Calculated properties

Q: What does rev-vdW-DF2//r2SCAN+rVV10 give for the reaction Mo(PhEt)2 → C16H19Mo* + H* (by C-H scission; Mo(PhEt)2 = bis(ethylbenzene)molybdenum) at a full inhibitor layer of ethanol (bound by EtOH → C2H5O* + ½ H2; 5.9 per nm²), less one molecule per cell, on bare Mo(110) surface (1.54 nm² cell) (remark: not checked against measurements; an unconfirmed saddle; the inhibitors move aside, over an unknown barrier; the reference layer relaxed to a lower form)?
A: The ΔE$_{TS}$ (vs. separated reactants) is 0.51 eV, the activation energy E$_a$ referenced to the adsorbed state is 1.15 eV and the ΔE$_{TS}$ = E$_{TS}$(with inhibitor) − E$_{TS}$(without inhibitor), best site on each surface is 3.60 eV.

Q: What does rev-vdW-DF2//r2SCAN+rVV10 give for the reaction [C3H7O]* + Mo(CO)6 → [C3H7O]Mo(CO)5* + CO at a full inhibitor layer of isopropanol (bound by iPrOH + OH* → C3H7O* + H2O; 3.6 per nm²) on amorphous Al$_2$O$_3$ with 7.2 OH/nm² (1.11 nm² cell) (remark: not checked against measurements; one patch of a glass that a learned potential made; the slab has a lower form)?
A: The ΔE$_{TS}$ (vs. separated reactants) is 1.42 eV, the activation energy E$_a$ referenced to the adsorbed state is 1.75 eV, the reaction energy before product desorption, relative to the separated reactants is 1.22 eV and the reaction energy to the fully separated products, referenced to the separated reactants is 1.23 eV.

Task: estimate the PBE0-D3(BJ) on r2SCAN+rVV10 geometries result for the reaction Si-Si + HCl → Si-Cl + H-Si of one molecule with one Si-Si bond in a-SiC:H with 42 at.% H (modeled as Si$_{40}$C$_{44}$H$_{60}$) (mean over 3 typical bonds) (remark: barely checked against measurements; the glass is a bond-switching model; probably about 0.2 eV too low, to judge by coupled cluster on molecules; many such bonds gave no path).
Answer: E$_{TS}$ (vs. free gas + empty glass) 1.65 eV and activation barrier ΔE‡ referenced to the molecule's most stable precursor state at the bond 1.61 eV

Q: What does rev-vdW-DF2//r2SCAN+rVV10 give for the reaction C3H9OSi* + H2 → C3H10OSi + H* at a full inhibitor layer of (dimethylamino)trimethylsilane (bound by SiMe3(NMe2) + H* → SiC3H9* + C2H7N; 2.8 per nm²) on Cu native-oxide surrogate, Cu$_2$O(100) with 5.6 bridging OH per square nanometer (1.43 nm² cell) (remark: r2SCAN+rVV10 missed its lab check on layers' densities and losses; a higher saddle may lie on the way)?
A: The ΔE$_{TS}$ (vs. separated reactants) is 0.87 eV and the highest barrier measured from an on-path minimum is 0.58 eV.

Task: estimate the r2SCAN+rVV10 result for the reaction O-H* + HfCp2Me2 → O-Hf(C5H5)2Me* + CH4 (HfCp2Me2 = bis(cyclopentadienyl)dimethylhafnium) on hydroxylated monoclinic ZrO2(-111), with 4.5 bridging OH per nm² (1.33 nm² cell) (remark: this method missed its lab check on barriers).
Answer: ΔE$_{TS}$ (vs. separated reactants) -0.66 eV

Q: What does optB88-vdW//r2SCAN+rVV10 give for the reaction HfCl4 → HfCl3* + Cl* at a full inhibitor layer of benzenethiol (bound by PhSH → C6H5* + S* + ½ H2; 2.0 per nm²), less one molecule per cell, on bare W(110) surface (1.48 nm² cell) (remark: not checked against measurements)?
A: The ΔE$_{TS}$ (vs. separated reactants) is -2.16 eV, the activation energy E$_a$ referenced to the adsorbed state is 0.22 eV, the ΔE$_{TS}$ = E$_{TS}$(with inhibitor) − E$_{TS}$(without inhibitor), best site on each surface is 0.28 eV and the reaction energy before product desorption, relative to the separated reactants is -2.61 eV.

Q: What does r2SCAN on r2SCAN+rVV10 geometries give for the reaction Si-O + HF → Si-F + H-O of one molecule with one Si-O bond in amorphous SiO2 of ordinary density, built by bond switching (mean over 3 typical bonds) (remark: barely checked against measurements; the glass is a bond-switching model; probably about 0.2 eV too low, to judge by coupled cluster on molecules)?
A: The E$_{TS}$ (vs. free gas + empty glass) is 1.28 eV and the activation barrier ΔE‡ referenced to the molecule's most stable precursor state at the bond is 1.54 eV.

Task: estimate the r2SCAN+rVV10 result for the reaction [C4H12NSi]H* + HfCl4 → [C4H12NSi]HfCl3* + HCl at a full inhibitor layer of bis(dimethylamino)dimethylsilane (bound by SiMe2(NMe2)2 + 2 H* → SiC4H13N* + C2H7N; 2.0 per nm²) on W native oxide, modeled as a-WO$_3$ with 4.1 OH/nm² (1.46 nm² cell) (remark: not checked against measurements; from a constrained structure, not a true saddle; one patch of a glass that a learned potential made; other bonds change too; the products lie above the transition state; the reference layer relaxed to a lower form).
Answer: ΔE$_{TS}$ (vs. separated reactants) -0.23 eV

Q: What does ωB97M-V//r2SCAN+rVV10 give for the reaction O-H* + Hf(NMe2)4 → O-Hf(NMe2)3* + HNMe2 (Hf(NMe2)4 = tetrakis(dimethylamido)hafnium) at a full inhibitor layer of (dimethylamino)trimethylsilane (bound by SiMe3(NMe2) + H* → SiC3H9* + C2H7N; 3.9 per nm²), less one molecule per cell, on amorphous Ta$_2$O$_5$ with 4.7 OH/nm² (1.27 nm² cell) (remark: not checked against measurements; an unconfirmed saddle; one patch of a glass that a learned potential made; the slab has a lower form)?
A: The ΔE$_{TS}$ (vs. separated reactants) is -0.59 eV and the activation energy E$_a$ referenced to the adsorbed state is 0.08 eV.

Task: estimate the r2SCAN on r2SCAN+rVV10 geometries result for the reaction C=C + HF → C(F)-CH of one molecule with one C=C bond in amorphous hydrogenated carbon (a-C:H) containing 36 at.% hydrogen (C$_{96}$H$_{54}$ model) (at one 1.34 Å bond picked as typical, with the attacked C bonded to 3 C, and the double bond's other C to 1 H and 2 C at angles of 118° and 118° to the bond) (remark: barely checked against measurements; the glass is a bond-switching model; probably about 0.2 eV too low, to judge by coupled cluster on molecules).
Answer: E$_{TS}$ (vs. free gas + empty glass) 1.97 eV and activation barrier ΔE‡ referenced to the molecule's most stable precursor state at the bond 0.80 eV

Q: What does r2SCAN+rVV10 give for the reaction N-H* + MoOF4 → N-MoOF3* + HF at a full inhibitor layer of acetylacetone (enol) (bound by Hacac + NH2* → C5H7O2* + NH3; 3.4 per nm²), less one molecule per cell, on NH$_2$/NH-terminated amorphous Si$_3$N$_4$ (4.3 NH$_2$/nm², 4.3 NH/nm²) (1.16 nm² cell) (remark: not checked against measurements; its edge-sharing tetrahedra may be unusually reactive; one patch of a glass that a learned potential made; the slab has a lower form)?
A: The ΔE$_{TS}$ (vs. separated reactants) is 0.59 eV, the activation energy E$_a$ referenced to the adsorbed state is 1.90 eV, the ΔE$_{TS}$ = E$_{TS}$(with inhibitor) − E$_{TS}$(without inhibitor), best site on each surface is 1.26 eV and the reaction energy to the fully separated products, referenced to the separated reactants is 0.03 eV.

Task: estimate the rev-vdW-DF2//r2SCAN+rVV10 result for the reaction O-H* + HfCp(NMe2)3 → O-Hf(C5H5)(NMe2)2* + HNMe2 (HfCp(NMe2)3 = (cyclopentadienyl)tris(dimethylamido)hafnium) at a full inhibitor layer of hexanethiol (bound by HexSH + OH* → C6H13S* + H2O; 4.2 per nm²), less one molecule per cell, on amorphous HfO$_2$ with 6.7 OH/nm² (1.19 nm² cell) (remark: not checked against measurements; a surface atom is drawn up, over an unknown barrier; an unconfirmed saddle; one patch of a glass that a learned potential made).
Answer: ΔE$_{TS}$ (vs. separated reactants) 1.08 eV, activation energy E$_a$ referenced to the adsorbed state 1.92 eV and ΔE$_{TS}$ = E$_{TS}$(with inhibitor) − E$_{TS}$(without inhibitor), best site on each surface 2.49 eV

Task: estimate the r2SCAN on r2SCAN+rVV10 geometries result for the reaction B-N + H2 → B-H + H-N of one molecule with one B-N bond in sp²-bonded a-BN (at one 1.48 Å bond picked for a low transition state, with the attacked B bonded to 3 N, and the leaving N to 3 B at angles of 102° and 143° to the bond) (remark: barely checked against measurements; the glass is a bond-switching model; probably about 0.2 eV too low, to judge by coupled cluster on molecules; the highest of 3 saddles; the H passes by way of another atom).
Answer: E$_{TS}$ (vs. free gas + empty glass) 0.30 eV and activation barrier ΔE‡ referenced to the molecule's most stable precursor state at the bond 0.36 eV

Q: What does r2SCAN+rVV10 give for the reaction [C4H9S]* + Ru(EtCp)2 → EtCp* + [C4H9S]Ru(EtCp) (Ru(EtCp)2 = bis(ethylcyclopentadienyl)ruthenium) at a full inhibitor layer of butanethiol (bound by BuSH → C4H9S* + ½ H2; 6.1 per nm²), less one molecule per cell, on bare Co(0001) (1.47 nm² cell) (remark: not checked against measurements; a structure isn't fully relaxed; an inhibitor lifts off the surface, over an unknown barrier; from a constrained structure, not a true saddle)?
A: The ΔE$_{TS}$ (vs. separated reactants) is 3.24 eV and the activation energy E$_a$ referenced to the adsorbed state is 3.82 eV.

Q: What does r2SCAN+rVV10 give for the reaction [C2H2N3]H* + Ru(EtCp)2 → [C2H2N3]Ru(EtCp)* + EtCpH (Ru(EtCp)2 = bis(ethylcyclopentadienyl)ruthenium) at a full inhibitor layer of 1,2,4-triazole (bound by triazole → C2H3N3*; 3.8 per nm²), less one molecule per cell, on bare Ru(0001) surface (1.57 nm² cell) (remark: not checked against measurements; an unconfirmed saddle)?
A: The ΔE$_{TS}$ (vs. separated reactants) is 1.46 eV and the activation energy E$_a$ referenced to the adsorbed state is 2.54 eV.

Task: estimate the rev-vdW-DF2//r2SCAN+rVV10 result for the reaction HfCp(NMe2)3 → Hf(C5H5)(NMe2)2* + NMe2* (HfCp(NMe2)3 = (cyclopentadienyl)tris(dimethylamido)hafnium) at a full inhibitor layer of hexanethiol (bound by HexSH → C6H13S* + ½ H2; 6.1 per nm²) on bare Cu(111) surface (1.48 nm² cell) (remark: not checked against measurements; a surface atom is drawn up, over an unknown barrier; from a constrained structure, not a true saddle; its electronic state is in doubt).
Answer: ΔE$_{TS}$ (vs. separated reactants) 3.48 eV, activation energy E$_a$ referenced to the adsorbed state 3.90 eV and ΔE$_{TS}$ = E$_{TS}$(with inhibitor) − E$_{TS}$(without inhibitor), best site on each surface 3.68 eV

Q: What does rev-vdW-DF2 on r2SCAN+rVV10 geometries give for the reaction Si-O + H2O → Si-OH + H-O of one molecule with one Si-O bond in BPSG oxide with atomic ratios B/Si = 3/14 and P/Si = 2/14 (simulation cell Si$_{28}$B$_6$P$_4$O$_{75}$) (at one 1.64 Å bond picked as typical, with the attacked Si bonded to 4 O, and the leaving O to 2 Si at an angle of 128° to the bond) (remark: barely checked against measurements; the glass is a bond-switching model; probably about 0.2 eV too low, to judge by coupled cluster on molecules; a higher saddle may lie on the way)?
A: The E$_{TS}$ (vs. free gas + empty glass) is 1.17 eV and the activation barrier ΔE‡ referenced to the molecule's most stable precursor state at the bond is 1.64 eV.

Q: What does r2SCAN on r2SCAN+rVV10 geometries give for the reaction P-O + HCl → P-Cl + H-O of one molecule with one P-O bond in phosphosilicate glass with one P to eight Si (modelled as Si32P4O74) (at one 1.6 Å bond picked for a low transition state, with the attacked P bonded to 4 O, and the leaving O to 2 P at an angle of 133° to the bond) (remark: barely checked against measurements; the glass is a bond-switching model; other bonds change too; probably about 0.2 eV too low, to judge by coupled cluster on molecules; the highest of 2 saddles; a higher saddle may lie on the way)?
A: The E$_{TS}$ (vs. free gas + empty glass) is 1.52 eV and the activation barrier ΔE‡ referenced to the molecule's most stable precursor state at the bond is 1.55 eV.

Q: What does HSE06-D3(BJ)//r2SCAN+rVV10 give for the reaction O-H* + Mo(NMe2)4 → O-Mo(NMe2)3* + HNMe2 (Mo(NMe2)4 = tetrakis(dimethylamido)molybdenum) on amorphous TiO$_2$ with 4.1 OH/nm² (1.46 nm² cell) (remark: r2SCAN+rVV10 missed its lab check on barriers; a lower path may exist; one patch of a glass that a learned potential made)?
A: The ΔE$_{TS}$ (vs. separated reactants) is -1.56 eV.

Q: What does rev-vdW-DF2 on r2SCAN+rVV10 geometries give for the reaction Si-N + H2O → Si-OH + H-N of one molecule with one Si-N bond in amorphous Si2N2O (at one 1.75 Å bond picked as typical, with the attacked Si bonded to 4 N, and the leaving N to 3 Si at angles of 109° and 121° to the bond) (remark: barely checked against measurements; a learned potential made the glass; probably about 0.2 eV too low, to judge by coupled cluster on molecules; the attacked bond doesn't fully break)?
A: The E$_{TS}$ (vs. free gas + empty glass) is 2.13 eV and the activation barrier ΔE‡ referenced to the molecule's most stable precursor state at the bond is 2.36 eV.

Task: estimate the r2SCAN+rVV10 result for the reaction Si-O + H2O → Si-OH + H-O of one molecule with one Si-O bond in low-k organosilicate glass (SiCOH) with a 1:1 CH3:Si ratio (Si$_{22}$C$_{22}$O$_{33}$H$_{66}$ supercell) (at one 1.62 Å bond picked as typical, with the attacked Si bonded to 3 O and 1 C, and the leaving O to 2 Si at an angle of 168° to the bond) (remark: barely checked against measurements; the glass is a bond-switching model; probably about 0.2 eV too low, to judge by coupled cluster on molecules).
Answer: E$_{TS}$ (vs. free gas + empty glass) 1.16 eV and activation barrier ΔE‡ referenced to the molecule's most stable precursor state at the bond 1.46 eV

Task: estimate the r2SCAN on r2SCAN+rVV10 geometries result for the reaction Si-CH3 + HF → Si-F + CH4 of one molecule with one Si-CH3 bond in organosilicate glass (SiCOH) with CH3/Si = 2/3 (Si$_{27}$C$_{18}$O$_{45}$H$_{54}$ model) (at one 1.83 Å bond picked for a low transition state, with the attacked Si bonded to 3 O and 1 C, and the leaving C to 3 H and 1 Si at angles of 109°, 110° and 113° to the bond) (remark: barely checked against measurements; the glass is a bond-switching model; probably about 0.2 eV too low, to judge by coupled cluster on molecules).
Answer: E$_{TS}$ (vs. free gas + empty glass) 1.46 eV and activation barrier ΔE‡ referenced to the molecule's most stable precursor state at the bond 1.75 eV

Q: What does rev-vdW-DF2//r2SCAN+rVV10 give for the reaction C5H7O2* + H2O → Hacac + OH* at a full inhibitor layer of acetylacetone (enol) (bound by Hacac + OH* → C5H7O2* + H2O; 2.8 per nm²) on wurtzite CoO(0001) with 5.7 bridging OH per nm² (a model of cobalt's native oxide) (1.40 nm² cell) (remark: r2SCAN+rVV10 missed its lab check on layers' densities and losses; a higher saddle may lie on the way; a lower path may exist; the saddle may be that of another motion; this method nearly closes the oxide's gap)?
A: The ΔE$_{TS}$ (vs. separated reactants) is 0.51 eV.

Q: What does rev-vdW-DF2 on r2SCAN+rVV10 geometries give for the reaction Si-N + H2O → Si-OH + H-N of one molecule with one Si-N bond in amorphous Si$_{52}$N$_{56}$H$_{16}$ (a model of Si-rich SiN:H at 13 at.% H concentration) (at one 1.78 Å bond picked for a low transition state, with the attacked Si bonded to 3 N and 1 Si, and the leaving N to 3 Si at angles of 103° and 113° to the bond) (remark: barely checked against measurements; the glass is a bond-switching model; probably about 0.2 eV too low, to judge by coupled cluster on molecules)?
A: The E$_{TS}$ (vs. free gas + empty glass) is -0.12 eV and the activation barrier ΔE‡ referenced to the molecule's most stable precursor state at the bond is 0.43 eV.

Task: estimate the PBE0-D3(BJ) on r2SCAN+rVV10 geometries result for the reaction B-O + H2O → B-OH + H-O of one molecule with one B-O bond in BSG dielectric containing four boron atoms per 15 silicon atoms (represented by Si$_{30}$B$_8$O$_{72}$) (mean over 3 typical bonds) (remark: barely checked against measurements; the glass is a bond-switching model; probably about 0.2 eV too low, to judge by coupled cluster on molecules).
Answer: E$_{TS}$ (vs. free gas + empty glass) 0.74 eV and activation barrier ΔE‡ referenced to the molecule's most stable precursor state at the bond 1.19 eV

Q: What does r2SCAN+rVV10 give for the reaction [C2H6N]* + Ru(tmm)(CO)3 → [C2H6N]Ru(tmm)(CO)2* + CO (Ru(tmm)(CO)3 = tricarbonyl(trimethylenemethane)ruthenium) at a full inhibitor layer of bis(dimethylamino)dimethylsilane (bound by SiMe2(NMe2)2 → SiC4H12N* + C2H6N*; 1.3 per nm²) on clean (001) surface of C54-type TiSi$_2$ (1.57 nm² cell) (remark: not checked against measurements; a higher saddle may lie on the way; from a constrained structure, not a true saddle; the constraint may raise the top; the slab has a lower form; the true top may be higher)?
A: The ΔE$_{TS}$ (vs. separated reactants) is 2.45 eV and the activation energy E$_a$ referenced to the adsorbed state is 3.61 eV.

Task: estimate the r2SCAN+rVV10 result for the reaction Ru(tmm)(CO)3 → Ru(tmm)(CO)2* + CO* (Ru(tmm)(CO)3 = tricarbonyl(trimethylenemethane)ruthenium) at a full inhibitor layer of ethanethiol (bound by EtSH → C2H5S* + ½ H2; 5.0 per nm²) on bare TiN(100) (1.78 nm² cell) (remark: not checked against measurements; a higher saddle may lie on the way; from a constrained structure, not a true saddle).
Answer: ΔE$_{TS}$ (vs. separated reactants) 1.43 eV and ΔE$_{TS}$ = E$_{TS}$(with inhibitor) − E$_{TS}$(without inhibitor), best site on each surface 2.20 eV

Q: What does r2SCAN on r2SCAN+rVV10 geometries give for the reaction Si-O + HF → Si-F + H-O of one molecule with one Si-O bond in organosilicate glass (SiCOH) with 25% of the bridging O atoms replaced by CH$_2$ (Si$_{32}$C$_{16}$O$_{48}$H$_{32}$ supercell) (at one 1.63 Å bond picked as typical, with the attacked Si bonded to 4 O, and the leaving O to 2 Si at an angle of 144° to the bond) (remark: barely checked against measurements; the glass is a bond-switching model; probably about 0.2 eV too low, to judge by coupled cluster on molecules; the highest of 2 saddles)?
A: The E$_{TS}$ (vs. free gas + empty glass) is 1.16 eV and the activation barrier ΔE‡ referenced to the molecule's most stable precursor state at the bond is 1.56 eV.